First-principles data

[PET-OMat-S (machine-learned potential)] Mg2Y3In in P-3m1: minimum optical phonon frequency ω_min at the Γ point (imaginary modes negative) = 74.13 cm⁻¹
[PBEsol] LaPdGaSi in Cmcm: minimum optical phonon frequency ω_min at the Γ point (imaginary modes negative) = 72.87 cm⁻¹